Calculations on an O vacancy near the a-Al2O3/ZnO(11-20) interface (0.5 Å into the ZnO from interface 1, at a site bonded to 1 Al + 3 Zn) with DFT-r2SCAN (remark: one site in one model; the same calculation in HSE06 missed its lab check) yield a U_eff (q = +1) of -0.42 eV.
With r2SCAN+rVV10, we obtain for Ba4Hf3O10 (Ruddlesden-Popper) ((001) film at -2% biaxial strain, space group Cmce) (remark: not checked against measurements) a fraction of O character at the top of the valence band of 0.98, a normalised weight w_Ba at the conduction band edge of 0.84 and a normalised weight w_O at the conduction band edge of 0.16.
Calculations on an ordered monolayer of the alkyne C8H6 (R-C≡CH → RCC* + ½ H2, R = phenyl) on clean aluminum (111) surface (3.63 molecules per nm², 1 per cell) with r2SCAN+rVV10 on rev-vdW-DF2 geometries (remark: not checked against measurements; a thicker slab binds a little more weakly) yield an average reaction energy per adsorbate (uncoated surface and gas as reference, negative = favourable) of -0.85 eV.
Calculations on K on Mg's site in MgO (Fm-3m) with DD-RSH-CAM (remark: a further charge may be stable; this method missed its lab check) yield a highest thermodynamically stable charge state of 1 e.